First-principles data

According to PBEsol, a 2D sheet of NbSnPtSe5S has a mixing energy relative to isostructural NbSnPtS6 and NbSnPtSe6 sheets of -1.112 meV atom⁻¹.
In the lab, CuScO2 (phase not stated) shows an optical gap of 3.3 eV. According to PBE, 2H-CuScO2 [P63/mmc] has a calculated band gap of 2.38 eV.
At the PBEsol level, the (100) surface plane of rutile-type PdF2 [P42/mnm] (4.8 Å film) shows a surface energy γ of 0.51 J m-2.
According to HSE06@PBE, a 2D sheet of Hf3S5Se [R3] (3 layers) has a CBM depth below vacuum of 4.75 eV.
According to PBE+D3(BJ), Ga2AlAs3 [Cm] (remark: doubtful: it includes the strain energy of another functional's geometry) has a formation enthalpy of -0.36 eV atom⁻¹.
According to r²SCAN, a Cl dopant on a S site (site 1 of 3) in Cd4ZnS3Se2 [Cm] (1 in 9) has a lattice constant a of 7.248 angstrom, a cell parameter along the b axis of 4.186 angstrom, a lattice parameter c of 17.39 angstrom, a mean dopant–neighbour distance over the 4 closest atoms of 2.788 angstrom and a volumetric strain based on volume per atom of 2.182 %.
At the PBEsol level, the (100) surface of Ru3Ga [I4/mmm] (5.6 Å film) shows a surface energy γ of 2.76 J m-2.
At the PET-OMat-S (machine-learned potential) level, the (101) surface of NaGaTe2 [I4/mcm] (15.5 Å film) shows a surface energy γ of 0.28 J m-2.